Computed values

- cyclo-[CCCHCHCHCH] on Si-terminated Mo3Si(110): rev-vdW-DF2 net QTAIM charge on the adsorbate -1.11 e, ΔΦ upon adsorption (1 adsorbate per 1.35 nm²) -0.38 eV, top harmonic vibrational frequency of the adsorbed species 3097 cm^-1
- pristine α-Al2O3(0001), C atom (in C2H3O2; bonded to 3 H and C) of reacted acetic acid (split into C2H3O2 (on Al) and H (on O)), coverage 0.73 per nm²: HSE06 ΔSCF on r2SCAN+rVV10 geometries (remark: not checked against measurements; other products may be lower) C 1s binding energy shift relative to C bonded to 3 H and C in gas-phase AcOH -0.91 eV